Simulation summary

fcc Pt
functional: PBEsol
electronic DOS in a window of about ±0.4 eV centered on the Fermi energy: 1.514 states/eV per atom

Ti3CN2 in Cmcm, (0 0 1) facet, d_slab = 8.5 Å
functional: r2SCAN
surface energy per unit area: 1.53 J/m2

CuPd2Zr, (100) slab, ~8 Å thick ({110} of the parent tetragonal lattice)
functional: PBEsol
lattice parameter a: 3.945 Å
b-axis lattice constant: 7.795 Å
average nearest-neighbor distance: 2.720 Å
thickness d from the bottommost to the topmost atom: 5.917 Å

NiCoGe, (10-10) slab, about 11 Å thick, orientation given in the ordered crystal's axes, with platinum in place of the outermost cobalt
functional: r2SCAN
magnetic moment: 0.29 μ_B/atom

GdCsS2 in R-3m, neutral Gd_i center, 28-atom supercell
functional: HISS
calculated max. energy gap near EF: 2.734 eV
calculated ε(lowest unoccupied) − ε(highest occupied): 0.202 eV
net spin magnetization integrated over the cell: 59 μ_B
maximum site-projected spin moment: 7.564 μ_B

Ni5As in C2/m
functional: HSE06
calculated bandgap energy: 0.00 eV

PtPd12In3 in P4/mmm, neutral Pd vacancy (site 5 of 5), 32-atom cell, from the pure elements
functional: PBEsol
defect formation enthalpy ΔHf: 1.22 eV

ordered Sn0.5Ge0.25Si0.25 in P21/m, (0 0 1) facet, hydrogen-terminated film, 14.0 Å thick
functional: r2SCAN+rVV10
electron affinity (EA): 3.99 eV

V3Sr2BaO9 in P-3m1
functional: PBEsol
remark: doubtful: the cell and its end members may not have kept one structure
BaVO3–SrVO3 mixing energy (Pm-3m endmembers as reference): 5.947 meV per atom

Mn3Rb2S4 in C2/m
functional: PBEsol
remark: not the ground state
lattice parameter a: 12.65 Å
b-axis lattice constant: 13.47 Å
c lattice constant: 5.936 Å

Al4RuNbTi2 in Pmmm, neutral H_i center, 32-atom supercell
functional: PBEsol
electronic DOS in a window of about ±0.4 eV centered on the Fermi energy: 0.624 states/eV per atom

MgSbSe2I in C2/m, (0 1 0) facet, d_slab = 8.1 Å
functional: LDA
remark: doubtful: it includes the strain energy of another functional's geometry
surface energy per unit area: 0.47 J/m2

Cr2B in I4/mcm
functional: AM05
electronic DOS in a window of about ±0.4 eV centered on the Fermi energy: 0.842 states/eV per atom

ordered Sn0.5Ge0.5Se in Cm, neutral Ge_Se center (site 1 of 8), 48 atoms per supercell, pure elements as reference
functional: SevenNet-l3i5 (machine-learned potential)
defect formation enthalpy ΔHf: 1.35 eV

γ-Si3N4 in Fd-3m
functional: GLLB-SC
hole conductivity effective mass (directional harmonic mean): 0.874 m_0

HfSc2Ge2 in P4/mbm, (1 0 0) facet, d_slab = 7.1 Å
functional: HSEsol
calculated bandgap energy: 0.00 eV

OsCs2O2Cl4 in I4/mmm, (1 0 0) facet, d_slab = 14.4 Å
functional: HISS
electron affinity (EA): 3.66 eV

LaAg3Al in I4mm, In substituting for Al, 1 in 5
functional: r2SCAN+SOC
substitutional energy: 0.06 eV

Ga2TiF8 in C2/m, (0 1 0) facet, d_slab = 6.9 Å
functional: PBEsol
surface energy per unit area: 0.22 J/m2

AuIr2Si2 in I4/mmm, (1 0 1) facet, d_slab = 10.4 Å
functional: optB88-vdW
electronic DOS in a window of about ±0.2 eV centered on the Fermi energy: 0.275 states/eV per atom

Ta2TiHfSe8 in P-1
functional: r2SCAN+rVV10
crystal density: 7.371 g cm⁻³
average nearest-neighbor distance: 2.590 Å
lattice parameter a: 7.130 Å
b-axis lattice constant: 7.150 Å
c lattice constant: 7.166 Å
average bond length from Ti to its 6 closest atoms: 2.579 Å

TaSnS4 in C2/m, sheet, 5 layers
functional: rev-vdW-DF2
remark: doubtful
E_vac − EF: 5.99 eV

BaGe7P12 in R-3, Te_P center (site 1 of 2), substitution level 1/24
functional: MS0
remark: doubtful: it includes the strain energy of another functional's geometry
substitutional energy: 1.62 eV

In3PAs2 in Imm2, (100) surface, 6.4 Å film
functional: LDA
E_vac − E_VBM: 5.15 eV

AgAuPdSc in I-4m2, (1 0 0) facet, d_slab = 6.0 Å
functional: PBEsol
E_vac − EF: 4.23 eV

AlCu5Ni2Pt2 in C2
functional: r2SCAN
electronic DOS in a window of about ±0.2 eV centered on the Fermi energy: 0.517 states/eV per atom

Nb2FeB2 in P4/mbm, Pt substituting for Fe, 1 in 6
functional: r2SCAN
electronic DOS in a window of about ±0.4 eV centered on the Fermi energy: 0.395 states/eV per atom
spin polarisation near the Fermi level: 8.13 %
net spin magnetization integrated over the cell: 10.86 μ_B
maximum site-projected spin moment: 2.320 μ_B

Lu2AlNbO7 in Cm, neutral Lu vacancy, 33-atom cell
functional: HSE06
mean outward NN displacement Δr around the defect: 0.212 Å
largest atomic shift in the host crystal: 0.498 Å

Pd2Ge2S4TeSe in Cm
functional: HSE06
remark: doubtful
hole conductivity effective mass (directional harmonic mean): 3.501 m_0

ZnCu2SiS4 in Pmn21, Ta_Zn center, substitution level 1/4
functional: PBEsol
net spin magnetization integrated over the cell: 1 μ_B
maximum site-projected spin moment: 0.445 μ_B

AlCoMn2 in F-43m, Au_Co center, substitution level 1/8
functional: r2SCAN0
calculated ε(lowest unoccupied) − ε(highest occupied): 0.000 eV
net spin magnetization integrated over the cell: 66 μ_B
maximum site-projected spin moment: 3.895 μ_B

Mg2C3 in C2/m, B_C center (5-fold site), substitution level 1/36
functional: HSE06
calculated max. energy gap near EF: 1.613 eV
calculated ε(lowest unoccupied) − ε(highest occupied): 0.000 eV